1. monoclinic TlAg(SeO4)2 (No. 12): DFT-HSE06 formation energy -0.6 eV per atom
2. Tl4Te3Se (I4/mcm): r²SCAN+rVV10 formation energy -0.3 eV per atom